First-principles data

Formula, System, Theory, Remark, Result
SiMeCl3 adsorbed on bare Mo(110), "coverage 0.89 per nm², reacted: split into SiCH3 (on Mo) and 3 × Cl (on Mo), 3 Si-Cl bonds opened", vdW-DF2, the same calculation in r2SCAN+rVV10 missed its lab check; other products may be lower, reactive adsorption energy from the gas (negative if exothermic) -4.04 eV
beta-SiC, "point defect B_C, global-minimum configuration found for each charge state", HSE06, not checked against measurements, "change in formation energy at a hydrostatic volume change of -1.5% (charge -1, Fermi level at the valence band top) 116 meV; change in formation energy at a hydrostatic volume change of +1.5% (charge -1, Fermi level at the valence band top) -115 meV; change in formation energy at -2% biaxial strain in the (001) plane in the most favourable orientation (charge -1, Fermi level at the valence band top) 116 meV; change in formation energy at +2% biaxial strain in the (001) plane in the most favourable orientation (charge -1, Fermi level at the valence band top) -357 meV; change in formation energy at -1% strain under uniaxial stress along [110] in the most favourable orientation (charge -1, Fermi level at the valence band top) -16 meV; change in formation energy at +1% strain under uniaxial stress along [110] in the most favourable orientation (charge -1, Fermi level at the valence band top) -94 meV"
a-Si₃N₄ with an areal density of 4.3 per nm² for NH₂ and 4.3 per nm² for NH, "reaction N-H* + Ru(tmm)(CO)3 → N-Ru(CO)3(tmm·H)* (Ru(tmm)(CO)3 = tricarbonyl(trimethylenemethane)ruthenium) at a full inhibitor layer of CF3COOH (bound by CF3COOH + NH2* → C2O2F3* + NH3; 3.4 per nm²), simulation cell cross-section 1.16 nm²", rev-vdW-DF2//r2SCAN+rVV10, "not checked against measurements; from a constrained structure, not a true saddle; its edge-sharing tetrahedra may be unusually reactive; one patch of a glass that a learned potential made; the slab has a lower form; the true top may be higher", "transition-state energy (relative to the separated reactants) 1.81 eV; activation barrier (from the adsorbed state) 2.22 eV; shift of the transition-state energy by the inhibitor (inhibited less uninhibited surface, each at its best site) 1.42 eV"
"substrate-free Hf₀.₅Zr₀.₅O₂ film 6 cation layers thick, cut parallel to the (100) plane of the monoclinic P21/c crystal", "Hf/Zr alternating plane by plane, after adsorption of 1 HF per side per 27 Å² cell", r2SCAN+rVV10, not checked against measurements; sensitive to the arrangement of H; the k-mesh can miss a band edge, "electron affinity (from the bulk band edge, mean of both faces) 4.02 eV"
clean m-HfO₂(1̄11), "ligand transfer O* + SO2Cl2 → O-SO2Cl* + Cl*, which hands Cl to a top Hf atom (originally bonded to 6 O), 1.31 nm^2 surface supercell", HSE06-D3(BJ)//r2SCAN+rVV10, not checked against measurements; the ligand ends on another atom, "reaction energy (from the separated reactants to the product) -2.82 eV; reaction energy (from the separated reactants to the product, at the best site found) -3.55 eV"
SiH3(NEt2) adsorbed on bare Ir(111), "coverage 0.98 per nm², reacted: split into SiC4H10N (on Ir) and 3 × H (on Ir), 3 Si-H bonds opened", r2SCAN+rVV10, -, net Bader charge on the adsorbate's original atoms 1.19 e; work function change on adsorption -1.31 eV
vacant surface lattice site on (111)-oriented fcc Cu, "larger surface supercell with 150 sites in total, non-reconstructed", r²SCAN, not checked against measurements, formation energy (against the bulk) 0.89 eV
an isolated pair of neutral Ti and Ag atoms, "lowest electronic state found, classical scattering by the repulsive part of the potential, by centre-of-mass energy", scalar-relativistic r2SCAN, not checked against measurements, momentum-transfer cross section (at 100 eV) 4.02 Å²; momentum-transfer cross section (at 300 eV) 2.49 Å²; momentum-transfer cross section (at 1000 eV) 1.38 Å²; momentum-transfer cross section (at 3000 eV) 0.709 Å²
reaction Ru(dmbd)(CO)2* → Ru(CO)2* + dmbd* on Ru/Si-terminated CsCl-type RuSi(110), "dmbd: 2,3-dimethylbutadiene", harmonic transition-state theory on RPBE//rev-vdW-DF2, the saddle has no imaginary mode on a rigid slab, "log10 of the forward rate constant in s⁻¹ (200 °C) -1.3; log10 of the forward rate constant in s⁻¹ (300 °C) 1.2; log10 of the forward rate constant in s⁻¹ (400 °C) 2.9; log10 of the backward rate constant in s⁻¹ (300 °C, per site at unit coverages) 4.4"
CH2CNH adsorbed on Si-terminated IrSi(011) (axes b < a < c), -, optB88-vdW//rev-vdW-DF2, the same calculation in rev-vdW-DF2 missed its lab check on binding energies, harmonic free energy of adsorption at 10 Pa (200 °C) -0.88 eV; harmonic free energy of adsorption at 10 Pa (300 °C) -0.59 eV; harmonic free energy of adsorption at 10 Pa (400 °C) -0.30 eV
atomic O adsorbed on Ru(0001) precovered with 1.9 chd per nm², "1.59 nm² cell, chd: 1,3-cyclohexadiene", RPBE//rev-vdW-DF2, the same calculation in rev-vdW-DF2 missed its lab check on clean surfaces, formation energy (against H2O(g) and H2(g)) -0.20 eV
OH on S's site in free-standing monolayer 2H-MoS2, -, dielectric-dependent range-separated hybrid r2SCAN, a charge is only barely stable; such values missed their lab check, transition level above valence band (0/-1) 2.67 eV; transition level below conduction band (0/-1) 0.08 eV; transition level relative to the vacuum level (0/-1) -3.99 eV
a-TiO₂ slab with 4.1 surface OH per nm², "reaction SiMe2(NMe2)2 → SiMe2(NMe2)* + NMe2* (SiMe2(NMe2)2 = bis(dimethylamino)dimethylsilane), lateral cell area 1.46 nm², under 10 Pa of gas", transition-state theory on ωB97M-V//r2SCAN+rVV10, r2SCAN+rVV10 missed its lab check on sticking probabilities; a lower path may exist; one patch of a glass that a learned potential made; with estimated vibrations, log10 of the rate constant of the reaction from the adsorbed state in s⁻¹ (250 °C) 1.2
"missing oxygen atom in amorphous In-Ga-Zn oxide with In, Ga and Zn in the atomic ratio 3:1:2", "mean value for oxygen positions surrounded by 1 In, 1 Ga and 2 Zn", r²SCAN, a learned potential made the glass; not checked against measurements, energy relative to the average O site (charge +2) -0.06 eV
the gas-phase dissociative ionization e⁻ + ZnEt(SMe) → Zn(SMe) + C2H5⁺ + 2 e⁻, -, ωB97M-V//ωB97X-D3(BJ), not checked against measurements, thermochemical threshold energy at 0 K 10.83 eV
reaction of the F⁻ anion with Si(OSiH₃)(OH)₂–OH (model compound for SiO₂) that cleaves the Si–O linkage in water, "explicit solvation by 3 further H2O, 1 mol dm⁻³ etchant, by an associative mechanism", ωB97M-V/C-PCM//B3LYP-D4, this method missed its lab check, "Gibbs energy of the reactant complex relative to the separated reactants (25 °C) 0.9 kJ/mol; Gibbs energy of the first transition state relative to the separated reactants (Si-F forms, 25 °C) 41.4 kJ/mol; Gibbs energy of the intermediate relative to the separated reactants (adduct, 25 °C) 17.0 kJ/mol; Gibbs energy of the second transition state relative to the separated reactants (Si-O breaks and 2 H transfers, 25 °C) 66.7 kJ/mol; Gibbs energy of the product complex relative to the separated reactants (25 °C) 20.0 kJ/mol"